Simulation summary

DFT-PBEsol gives tetragonal Al4Ga2P3Sb3 (P-4m2) (P-4m2 order with 22% unlike pairs) an electron effective mass of 0.13 m_e.
rigid-ion Morse (force field) gives trigonal magnesium orthogermanate (P-3m1) a lowest optical phonon at the zone centre (negative if imaginary) of 48.19 cm⁻¹.
DFT-r2SCAN predicts that rhombohedral C4Si (R3m) (+1.2% uniaxial strain along [0001]) has a lattice constant a of 2.766 Å, a lattice constant c of 34.66 Å, a density of 3.304 g/cm³, a mean distance to the nearest neighbour of 1.617 Å, a shortest distance from Si to its first shell of neighbours of 1.764 Å and a longest distance from Si to its first shell of neighbours of 1.917 Å.
DFT-r2SCAN gives ZnCd3SeTe3 (R3m) a hole mass (harmonic mean over directions) of 0.209 m_e.
DFT-PBEsol predicts that AuInGeSe2S2 (C2) (-1.6% uniaxial strain along [100]) has an electron effective mass of 0.09 m_e.
MS2 gives tetragonal HfRb4S4 (I-42m) (at 4 GPa) a theoretical smallest direct gap of 3.397 eV.
r2SCAN+rVV10 gives cubic ZrFe4Hf (F-43m) (+2% uniaxial strain along [001]) a density of states within about 0.2 eV of the Fermi level of 0.532 states/eV per atom, a spin polarisation near the Fermi level of 3.10 %, a largest spin moment on one atom of 2.476 μB, an orbital moment of the most magnetic element of 0.048 μB, an energy relative to the unstrained cell of 3.598 meV/atom and a uniaxial stress, positive in tension of 3.968 GPa.
r2SCAN+rVV10 predicts that tetragonal Al4Fe3Mn (P4/mmm) (remark: doubtful: the cells may be in different spin or electronic states, so their differences needn't come from the stated change) has a density of states within about 0.2 eV of the Fermi level of 0.508 states/eV per atom, a spin polarisation near the Fermi level of -22.03 %, a largest spin moment on one atom of 2.899 μB and an orbital moment of the most magnetic element of 0.019 μB.
PET-OMat-S (machine-learned potential) gives Mg3YLu2Ir2Au (Amm2) a formation energy of -0.7 eV/atom.
DFT-r2SCAN predicts that orthorhombic Cu3AgSr4 (Pmm2) (+0.5% uniaxial strain along [100]) has a longest distance from Cu to its first shell of neighbours of 2.671 Å and a mean transverse strain of -0.189 %.
N12 predicts that C2N2S2Se (Pnma) (at 0.5 GPa) has an electron effective mass of 0.79 m_e.
DFT-PBEsol predicts that hexagonal Co6UGe6 (P6/mmm) (remark: doubtful) has a magnetic moment of 0.2 μB/atom.
r2SCAN+D3(BJ) predicts that triclinic C12H10Cl2HgN2O4 (P-1) has an electron effective mass of 5.36 m_e.
DFT-r2SCAN predicts that rhombohedral Cu2PtCo2 (R-3m) has a magnetic moment of 0.8 μB/atom.
DFT-PBEsol predicts that monoclinic TiCdBaSe4 (P2_1/m) (remark: doubtful) has an electron effective mass of 1.55 m_e.
DFT-HSE06 predicts that Mg3La3Pt2Ag (P-62m) has a density of states within about 0.2 eV of the Fermi level of 0.551 states/eV per atom.